DFT results

Ca3InGa, (001) film, about 8 Å thick ({110} on the underlying tetragonal axes), with Ba for the outermost Ca | r²SCAN | density of states within about 0.2 eV of the Fermi level: 0.732 states/eV per atom
rhombohedral KBr3 (potassium tribromide) in R-3m, rhombohedral | DD-RSH-CAM | calculated widest gap near the Fermi level: 4.938 eV | calculated gap between filled and empty levels: 4.938 eV
HfNH in F-43m, (110) surface, 5.2 Å film | PBEsol | calculated band gap: 1.28 eV
Ga8Te3SeS4 in P1, neutral Te interstitial, 32-atom cell | B1WC | calculated widest gap near the Fermi level: 1.372 eV | calculated gap between filled and empty levels: 1.372 eV
C14 Be2Re(10-10), 11.3 Å thick layer | PBEsol | mean distance to the nearest neighbour: 2.252 Å | distance between the film's outermost nuclei: 10.18 Å | shortest distance between two atoms: 2.055 Å
monoclinic MgSnPb3Se5 in Cm, monoclinic | SevenNet-l3i5 (machine-learned potential) | formation energy: -0.65 eV per atom
Ba3SrCa2 in P4/mmm, (110) surface, 13.2 Å film | r²SCAN | density of states within about 0.2 eV of the Fermi level: 1.598 states/eV per atom
monoclinic Sc2Nb2Fe2Si3Ge in Cm, monoclinic | r2SCAN+rVV10 | volume: 15.3 Å³ per atom
orthorhombic TiV3O8 in C222, orthorhombic | CHGNet 0.3.0 (machine-learned potential) (remark: doubtful: the cell and its end members may not have kept one structure) | energy of mixing from TiO2 and VO2 in the I41/amd structure: 2.738 meV/atom
Ag4Co3IrTe8 in R-3m | r²SCAN | volume: 25.7 Å³ per atom
rhombohedral SrPd2Al in R-3m, rhombohedral | HISS | density of states within about 0.4 eV of the Fermi level: 0.362 states/eV per atom
tetragonal HgMoIr2 in P4/mmm, tetragonal | HSE06 | calculated band gap: 0.00 eV
rhombohedral PtCu3(11-20) in R-3m, rhombohedral, 6.6 Å thick layer | PBEsol (remark: doubtful: the k-mesh, or the interpolation on it, may be too coarse) | density of states within about 0.2 eV of the Fermi level: 0.543 states/eV per atom
Sn2Te3 in R-3m | PET-OMAD-S (machine-learned potential) (remark: doubtful: it includes the strain energy of another functional's geometry) | formation energy: -0.21 eV per atom
monoclinic Ga4Al2PAs5 in Pm, monoclinic, neutral vacant Al site (Va_Al) (site 1 of 2), pure-element reservoirs, 24-atom supercell | AM05 (remark: doubtful: it includes the strain energy of another functional's geometry) | formation energy: 3.51 eV
hexagonal LaAu5 in P6/mmm, hexagonal | AM05 | density of states within about 0.4 eV of the Fermi level: 0.550 states/eV per atom
ilmenite zinc metastannate(10-11), 17.5 Å thick layer | PBEsol | surface energy: 1.72 J/m²
InAlBP3 in Pmn21 | PET-OMat-S (machine-learned potential) | elastic Debye temperature: 466.6 K
rhombohedral Cs3Na3As2 in R-3m, rhombohedral | HSE12s | calculated widest gap near the Fermi level: 0.702 eV | calculated gap between filled and empty levels: 0.702 eV
trigonal MgTlO6I(11-20) in P312, trigonal, 5.2 Å thick layer | PBEsol | electron affinity: 6.04 eV
Cu9Co2Sb in P-3m1 | PBEsol (remark: not the ground state) | magnetic moment: 0.17 μB per atom
monoclinic Ca3Ga2Ge4 in C2/m, monoclinic, substitutional In on the Ge site (In_Ge) (next to 1 Ga and 2 Ge), 1 in every 12 substituted | r²SCAN | substitution energy: 0.34 eV
rhombohedral HfS2 (hafnium disulfide) in R-3m, rhombohedral, 2D form, 3 monolayers | rVV10 | hole mass (harmonic mean over directions): 0.295 m_e
rhombohedral CuO2Br(11-20) in R-3m, rhombohedral, 9.4 Å thick layer | HSE06 | density of states within about 0.2 eV of the Fermi level: 0.264 states/eV per atom | spin polarisation near the Fermi level: 9.52 % | largest spin moment on one atom: 0.943 μB
V-phase Sc2AlSi2, substitutional Tl on the Al site (Tl_Al), 1 in every 6 substituted | r²SCAN | lattice constant a: 6.644 Å | lattice constant c: 3.988 Å | mean distance from the doped site to its 4 nearest neighbours: 2.755 Å | change in volume per atom: 1.591 %
tetragonal Mg3Pt2Au in P4/mmm, tetragonal, neutral vacant Pt site (Va_Pt), cell size N_atoms = 54 | r²SCAN | density of states within about 0.4 eV of the Fermi level: 0.249 states/eV per atom
tetragonal V3PdCu(110) in I4mm, tetragonal, 6.4 Å thick layer | r²SCAN | density of states within about 0.2 eV of the Fermi level: 0.998 states/eV per atom
orthorhombic HfSnSi2O8 in Cmmm, orthorhombic, neutral H in an interstitial position (H_i), pure-element reservoirs, 48-atom supercell | rev-vdW-DF2 (remark: doubtful: it includes the strain energy of another functional's geometry) | formation energy: 2.08 eV
Mg3Zr4, (101) film, about 9 Å thick ({771} on the underlying cubic axes), with Li for the outermost Mg | HSE06 | density of states within about 0.2 eV of the Fermi level: 0.702 states/eV per atom
tetragonal PtPd3Ni4 in I4/mmm, tetragonal | r²SCAN | magnetic moment: 0.62 μB per atom
SnHg3Se4 in I-42m, (100) surface, 15.7 Å film | PET-OMAD-S (machine-learned potential) | surface energy: 0.34 J/m²
TaNb3Ru6 in Amm2 | r²SCAN | density of states within about 0.4 eV of the Fermi level: 0.646 states/eV per atom | energy of mixing from Ta2Ru3 and Nb2Ru3 in the I4/mmm structure: -0.102 meV/atom